Simulation summary

cubic Al3Sc (space group Pm-3m), suspended (100)-oriented film, 0.61 nm in thickness,, 3 atomic layers thick, Al-terminated top and bottom, top side covered with 6 ordered O adatoms per nm², current in the [010] direction at 300 K
functional: RPBE on rescaled r²SCAN geometries
remark: not checked against measurements
ballistic conductance per unit width at E − EF = -0.2 eV: 5.02 G₀/nm
ballistic conductance per unit width at E − EF = -0.1 eV: 5.25 G₀/nm
ballistic conductance per unit width at E − EF = +0.1 eV: 3.77 G₀/nm
ballistic conductance per unit width at E − EF = +0.2 eV: 4.06 G₀/nm

Ta (space group Im-3m), free-standing 3.98 nm thick (110) film, 17 atomic layers, 300 K, current along [001]
functional: PBEsol + non-self-consistent spin-orbit coupling on rescaled r²SCAN geometries
remark: not checked against measurements
ballistic electrical conductance per unit transverse length: 88.6 G₀/nm
conductance per unit cross-section in the ballistic limit: 1.74 ×10¹⁵ S/m²
ballistic conductance per unit area relative to bulk: 0.934
conductivity relative to bulk at the same constant relaxation time: 0.851

MoSi2 (space group I4/mmm), free-standing 1.19 nm thick (101) film, 12 atomic layers, both faces Si-terminated and cut 0.99 Å above the next Mo layer, 300 K, current along [010]
functional: PBEsol on rescaled r²SCAN geometries
remark: not checked against measurements
ballistic electrical conductance per unit transverse length: 7.58 G₀/nm
conductance per unit cross-section in the ballistic limit: 0.497 ×10¹⁵ S/m²
ballistic conductance per unit area relative to bulk: 4.22
conductivity relative to bulk at the same constant relaxation time: 2.62

CoSi2 (space group Fm-3m), free-standing 0.51 nm thick (111) film, 5 atomic layers, both faces Si-terminated and cut 1.53 Å above the next Si layer, 300 K, current along [1-21]
functional: r2SCAN
remark: not checked against measurements
ballistic conductance per unit width at E − EF = -0.2 eV: 6.21 G₀/nm
ballistic conductance per unit width at E − EF = -0.1 eV: 6.11 G₀/nm
ballistic conductance per unit width at E − EF = +0.1 eV: 5.39 G₀/nm
ballistic conductance per unit width at E − EF = +0.2 eV: 5.55 G₀/nm

hexagonal Ru (space group P6_3/mmc), suspended (10-10)-oriented film, 1.88 nm in thickness,, 16 atomic layers, both surfaces Ru-terminated and cleaved 0.78 Å above the next layer, T = 300 K, transport along [1-210]
functional: RPBE on rescaled r²SCAN geometries
remark: not checked against measurements; functionals differ widely on its moments
ballistic electrical conductance per unit transverse length: 30.9 G₀/nm
conductance per unit cross-section in the ballistic limit: 1.26 ×10¹⁵ S/m²
ballistic conductance per unit area relative to bulk: 0.881
conductivity relative to bulk at the same constant relaxation time: 0.681
relative contribution of the majority spin channel to the total ballistic conductance: 51 %

cubic NiAl (space group Pm-3m), suspended (111)-oriented film, 0.74 nm in thickness,, 9 atomic layers thick, Al-terminated top and bottom, top side covered with 7.1 ordered Cl adatoms per nm², current in the [1-21] direction at 300 K
functional: r2SCAN
remark: not checked against measurements
ballistic electrical conductance per unit transverse length: 8.34 G₀/nm
conductance per unit cross-section in the ballistic limit: 0.869 ×10¹⁵ S/m²
ballistic conductance per unit area relative to bulk: 0.830
conductivity relative to bulk at the same constant relaxation time: 0.776
fraction of the adsorbate-free film's ballistic conductance along the same lattice direction: 0.919

cubic Cu (space group Fm-3m), suspended (100)-oriented film, 0.89 nm in thickness,, [001] transport, 5 ML slab, 300 K
functional: r2SCAN
remark: not checked against measurements
ballistic conductance per unit width at E − EF = -0.2 eV: 10.9 G₀/nm
ballistic conductance per unit width at E − EF = -0.1 eV: 11.3 G₀/nm
ballistic conductance per unit width at E − EF = +0.1 eV: 12.4 G₀/nm
ballistic conductance per unit width at E − EF = +0.2 eV: 12.9 G₀/nm

cubic Rh (space group Fm-3m), suspended (100)-oriented film, 1.14 nm in thickness,, [001] transport, 6 ML slab, 300 K
functional: PBEsol + non-self-consistent spin-orbit coupling on rescaled r²SCAN geometries
remark: not checked against measurements
ballistic electrical conductance per unit transverse length: 26.3 G₀/nm
conductance per unit cross-section in the ballistic limit: 1.80 ×10¹⁵ S/m²
ballistic conductance per unit area relative to bulk: 0.766
conductivity relative to bulk at the same constant relaxation time: 0.574

orthorhombic NiSi (space group Pnma), suspended (001)-oriented film, 0.84 nm in thickness,, atomic layers: 12, termination: Si on Ni (both surfaces), as-cut outer layer spacing: 0.59 Å, adsorbate: N (ordered, top surface), coverage: 5.9 atoms/nm², temperature: 300 K, current direction: [010]
functional: r2SCAN
remark: not checked against measurements
ballistic electrical conductance per unit transverse length: 7.07 G₀/nm
conductance per unit cross-section in the ballistic limit: 0.656 ×10¹⁵ S/m²
ballistic conductance per unit area relative to bulk: 1.16
conductivity relative to bulk at the same constant relaxation time: 0.886

cubic CoSi (space group P2_13), suspended (100)-oriented film, 2.41 nm in thickness,, at 300 K, transport along the better-conducting in-plane <100> axis, 44 atomic layers thick, two Co/Si surfaces each cut 0.87 Å above the adjacent Co/Si layer
functional: RPBE on rescaled r²SCAN geometries
remark: not checked against measurements; functionals differ widely on its moments
ballistic conductance per unit width at E − EF = -0.2 eV: 8.76 G₀/nm
ballistic conductance per unit width at E − EF = -0.1 eV: 6.27 G₀/nm
ballistic conductance per unit width at E − EF = +0.1 eV: 5.72 G₀/nm
ballistic conductance per unit width at E − EF = +0.2 eV: 6.06 G₀/nm

cubic W (space group Im-3m), suspended (100)-oriented film, 3.01 nm in thickness,, [001] transport, 19 ML slab, 300 K
functional: r2SCAN
remark: not checked against measurements
ballistic electrical conductance per unit transverse length: 27.3 G₀/nm
conductance per unit cross-section in the ballistic limit: 0.703 ×10¹⁵ S/m²
ballistic conductance per unit area relative to bulk: 0.803
conductivity relative to bulk at the same constant relaxation time: 0.430

cubic Mo (space group Im-3m), suspended (110)-oriented film, 1.78 nm in thickness,, [001] transport, 8 ML slab, 300 K
functional: r2SCAN
remark: not checked against measurements
ballistic conductance per unit width at E − EF = -0.2 eV: 30.7 G₀/nm
ballistic conductance per unit width at E − EF = -0.1 eV: 30.4 G₀/nm
ballistic conductance per unit width at E − EF = +0.1 eV: 31.1 G₀/nm
ballistic conductance per unit width at E − EF = +0.2 eV: 32.2 G₀/nm

Os (space group P63/mmc), free-standing 4.1 nm thick (0001) film, 19 atomic layers, 300 K, current along [11-20]
functional: PBEsol + non-self-consistent spin-orbit coupling on rescaled r²SCAN geometries
remark: not checked against measurements; a lower magnetic state may have been missed
ballistic electrical conductance per unit transverse length: 62.3 G₀/nm
conductance per unit cross-section in the ballistic limit: 1.18 ×10¹⁵ S/m²
ballistic conductance per unit area relative to bulk: 1.05
conductivity relative to bulk at the same constant relaxation time: 0.975

cubic TiN (space group Fm-3m), suspended (100)-oriented film, 0.85 nm in thickness,, [001] transport, 4 ML slab, 300 K
functional: PBEsol on rescaled r²SCAN geometries
remark: not checked against measurements
ballistic electrical conductance per unit transverse length: 12.2 G₀/nm
conductance per unit cross-section in the ballistic limit: 1.13 ×10¹⁵ S/m²
ballistic conductance per unit area relative to bulk: 0.994
conductivity relative to bulk at the same constant relaxation time: 0.859

Ir (space group Fm-3m), free-standing 0.67 nm thick (111) film, 3 atomic layers, with 7.8 F atoms/nm² adsorbed in an ordered layer on the top face, 300 K, current along [10-1]
functional: PBEsol on rescaled r²SCAN geometries
remark: not checked against measurements
ballistic conductance per unit width at E − EF = -0.2 eV: 14.4 G₀/nm
ballistic conductance per unit width at E − EF = -0.1 eV: 13.9 G₀/nm
ballistic conductance per unit width at E − EF = +0.1 eV: 14.2 G₀/nm
ballistic conductance per unit width at E − EF = +0.2 eV: 14.2 G₀/nm

cubic NiSi2 (space group Fm-3m), suspended (111)-oriented film, 3.11 nm in thickness,, 30-atomic-layer slab, both surfaces Si-terminated, unrelaxed spacing of 0.78 Å to the subsurface Ni layer, T = 300 K, transport along [10-1]
functional: PBEsol on rescaled r²SCAN geometries
remark: not checked against measurements
ballistic conductance per unit width at E − EF = -0.2 eV: 17.7 G₀/nm
ballistic conductance per unit width at E − EF = -0.1 eV: 18.9 G₀/nm
ballistic conductance per unit width at E − EF = +0.1 eV: 20.2 G₀/nm
ballistic conductance per unit width at E − EF = +0.2 eV: 22.5 G₀/nm